## (11-20) Pb2SSe surface (R-3m), 8.6 Å thick
GGA-PBEsol results
CBM depth below vacuum: 3.53 eV

## (11-20) In2GaSb3 surface (P3m1), 4.5 Å thick
GGA-PBEsol results
computed E_gap: 1.01 eV